crystal  space group  system  method  remark  result
amorphous InGaZnO4 generated with a cooling rate of 270 K/ps  -  O atom (bonded to 2 In, 1 Ga and 1 Zn; 3.14 Å from the defect) at interstitial H (charge -1; as a hydroxyl; nearest metals Ga at 2.5 Å, Ga at 2.6 Å, Zn at 2.6 Å, Ga at 2.8 Å and Zn at 2.9 Å)  DFT-r2SCAN  such values missed their lab check; a learned potential made the glass; it may ionize in a larger cell; metals trap two of the electrons, and in HSE06 such forms are almost never as stable as charge +1  C_Q(¹⁷O) -2.68 MHz; quadrupole asymmetry parameter η 0.16
amorphous In-Zn mixed oxide with a molar In-to-Zn ratio of 5:1  -  O atom (bonded to 3 In; 2.45 Å from the defect) at an O vacancy (charge 0; the missing O was bonded to 4 In; nearest metals In at 1.8 Å, In at 2.0 Å, In at 2.8 Å, In at 2.8 Å and In at 3.7 Å)  HSE06 on r²SCAN geometries  such values missed their lab check; a learned potential made the glass; the structure isn't a minimum in HSE06; it may ionize in a larger cell; includes a lasting rearrangement of the glass  C_Q(¹⁷O) 4.33 MHz
diarsenic triselenide  #12  In(As) defect, 4i lattice site bonded to 6 Se, mean bond length 2.68 Å, best-case growth environment, elemental-referenced chemical potentials of -1.37 eV (In) and 0 eV (As)  r²SCAN+rVV10 with HSE06 band edges  not checked against measurements  defect formation energy at the valence band maximum (q = 0) 0.03 eV; formation energy for E_F in the middle of the band gap 0.03 eV
rearranged form of amorphous Si3N4 with NH2 and NH  -  recoil ejection of Si from the surface, kick along the outward normal to the Si atom, which has 4 Si-N bonds to the surface and lies 3.29 Å below the highest atom, 1.16 nm² cell at 0 K, one trajectory after a recoil of 19.35 eV  r²SCAN molecular dynamics  a learned potential made the glass  ΔE_pot(t = 46.57 fs) 13.56 eV; ΔE_pot(t = 58.57 fs) 14.80 eV; ΔE_pot(t = 73.53 fs) 15.27 eV; ΔE_pot(t = 89.9 fs) 15.41 eV
a-InGaZnO (In:Ga:Zn = 3:1:2)  -  H atom (neighbours Zn at 1.75 Å (which has 4 O), Zn at 1.90 Å (4 O); nearest O at 2.20 and 2.38 Å) with the most spin in its sphere at interstitial H (charge 0; as H on metal; nearest metals Zn at 1.7 Å, Zn at 1.9 Å, In at 2.7 Å, Ga at 3.1 Å and In at 3.3 Å)  HSE06 on r²SCAN geometries  a learned potential made the glass; the structure isn't a minimum in HSE06; this form is never the stable one in HSE06  s-orbital spin population in the atom's PAW sphere 0.236 electrons
a-HfO2 (6.7 OH/nm²)  -  reaction O-H* + HfCp(NMe2)3 → O-Hf(C5H5)(NMe2)2* + HNMe2 (HfCp(NMe2)3 = (cyclopentadienyl)tris(dimethylamido)hafnium) at a full inhibitor layer of iodoethane (bound by EtI → C2H5* + I*; 1.7 per nm²), cell footprint 1.19 nm², gas pressure set to 10 Pa  transition-state theory on optB88-vdW//r²SCAN+rVV10  not checked against measurements; from a constrained structure, not a true saddle; one patch of a glass that a learned potential made; with estimated vibrations  Arrhenius activation energy of the reaction from the adsorbed state at 250 °C 0.75 eV; log10 k_fwd (k_fwd in s⁻¹, adsorbed reactant) at 250 °C 0.9; log10 of the fraction of impinging molecules that react at 250 °C -7.0
gallium monoarsenide  #216  interstitial Zn at the core of the 90° Shockley partial dislocation with Ga core atoms, Burgers vector 1/6⟨112⟩, line along ⟨110⟩, glide plane (111), core structure: glide set, with the double-period reconstruction, one defect per 16.0 Å of line  HSE06 on r²SCAN geometries  the same calculation in r2SCAN missed its lab check in Si; includes the potential of a charged line, which depends on the cell  defect–dislocation binding energy for q = +2, positive for attraction 1.46 eV
4H-carborundum  -  Co(Si) defect, 4H polytype, charge -2, spin 3/2, on the hexagonal site of Si, about C3v symmetry, nucleus: C with 3 Si at 1.82 Å and 1 Co at 2.03 Å, 2.03 Å from the atom with the most spin  r²SCAN on HSE06 geometries  -  spin density integrated over the atom's Voronoi cell 0.064 electrons
Si–H cleavage of Si(OH)F2-H by F⁻ (in water)  -  3 extra explicit H2O, [etchant] = 1 M, associative pathway  ωB97M-V/C-PCM//B3LYP-D4  this method missed its lab check; the change with temperature is unreliable  log10 of the Eyring rate constant per bond (s⁻¹) at 80 °C and 1 M etchant -3.3
the reaction ZrCl4* + SiH3* → ZrCl3* + SiH3Cl* on Si-terminated ZrSi2(021) (axes c < a < b)  -  -  optB88-vdW//rev-vdW-DF2  this method puts whole depositions too far uphill  reaction energy with each species adsorbed separately 0.87 eV
cyclo[CCH2CH(O)CHCHCH]* + O* → cyclo[CCHCH(O)CHCHCH]* + OH* on Mo(110)  -  -  RPBE//rev-vdW-DF2  not checked against measurements  reaction energy with each species adsorbed separately 0.84 eV
ruthenium at the Σ9 (221)[1-10] symmetric tilt grain boundary in fcc copper  -  on a Cu site at a distance of 3.4 Å from the grain boundary plane, 1 solute atom per 0.77 nm² of boundary  DFT-r2SCAN  this method missed its lab check  solute segregation energy, referenced to a substitutional site in bulk Cu (negative values favour segregation) 0.02 eV